Calculated properties

r²SCAN gives a Ti_{Al} center in zinc blende aluminum arsenide (F4̄3m) a shortest Ti–As separation, defect charge +1 of 2.48 Å, a Ti off-site displacement, q = +1 of 0.07 Å, a shortest Ti–As separation, defect charge 0 of 2.51 Å, a Ti off-site displacement, q = 0 of 0.07 Å, a shortest Ti–As separation, defect charge -1 of 2.53 Å and a Ti off-site displacement, q = -1 of 0.02 Å.

HSE06 gives interstitial Ti in zinc-blende InAs (F-43m) (remark: this charge state isn't settled) a shortest Ti–As separation, defect charge +3 of 2.56 Å and a shortest Ti–As separation, defect charge +2 of 2.58 Å.